DFT results

DFT-r2SCAN predicts that Ni5Pd3 (space group P4/mmm) (remark: the crystal is unstable) has a negative of the reaction energy (−ΔE_r) with solid S of 1.22 eV per S atom.

DFT-r2SCAN gives CoSbTe (space group Pmn2_1) a negative of the reaction energy (−ΔE_r) with solid S of 0.72 eV per S atom and a first-step sulfur uptake by weight of starting material of 12.3 %.